Q: What does DFT-r2SCAN give for AlNiSi (space group F-43m, cubic)?
A: The mean atomic volume is 13.7 Å3/atom.

Task: estimate the r2SCAN+rVV10 result for InDy2Te (space group R-3m, rhombohedral).
Answer: mean atomic volume 28.8 Å3/atom

Task: estimate the DFT-HSE06 result for RbCO2N6 (space group P-1).
Answer: calculated minimum direct band gap 4.34 eV and calculated Eg (with SOC) 4.34 eV

Q: What does DFT-r2SCAN give for Bi4Cu4W7O32S (space group P1, triclinic)?
A: The calculated density is 7.64 g cm⁻³, the E_compound − E_competing phases is 71 meV atom⁻¹, the cohesive energy per atom is 5.41 eV/atom and the density of states at the Fermi energy is 0.23 per eV per atom.

Q: What does DD-RSH-CAM give for ordered BeTe0.5Se0.5 (space group I-42d, tetragonal)?
A: The calculated Eg (DD-RSH-CAM) is 3.12 eV.

Q: What does DD-RSH-CAM with spin-orbit coupling give for ordered ZnSnSb0.5P1.5 (space group C2, monoclinic)?
A: The calculated Eg^dir − Eg (DD-RSH-CAM) is 0.00 eV.

Q: What does r2SCAN+rVV10 give for the (111) surface of V3Ga2N (space group P4132)?
A: The surface energy σ is 2.28 J m-2.

Task: estimate the DFT-r2SCAN result for BaCs4I6(11-20) (space group R-3c, rhombohedral).
Answer: VBM depth below vacuum 5.72 eV

Q: What does the study of a defect (r2SCAN, along one configuration coordinate) give for Cr on Zr's site in PbZrO3 (space group Pbam)?
A: The defect emission linewidth (FWHM) at T = 300 K is 0.69 eV and the HR factor of the defect is 15.5.

Q: What does r2SCAN+rVV10 give for LuNaTe2 (space group R-3m, rhombohedral)?
A: The calculated density is 6.26 g cm⁻³, the E_compound − E_competing phases is -108 meV atom⁻¹ and the cohesive energy per atom is 4.17 eV/atom.

Q: What does the study of doping limits (r2SCAN+rVV10, against HSE06's band edges) give for Ag2GeS3 (space group P212121, orthorhombic)?
A: The n-type Fermi-level limit below EC is 0.45 eV.

Q: What does r2SCAN+rVV10 give for AgC2N3 (space group P3121, trigonal)?
A: The calculated density is 3.60 g cm⁻³, the E_compound − E_competing phases is 411 meV atom⁻¹ and the cohesive energy per atom is 5.11 eV/atom.